Simulation summary

## Ti2Ni2GaBi (space group I-42d)
r2SCAN results
average on-site force constant of Ti: 151 N/m
average on-site force constant of Ni: 161 N/m
average on-site force constant of Ga: 132 N/m
average on-site force constant of Bi: 202 N/m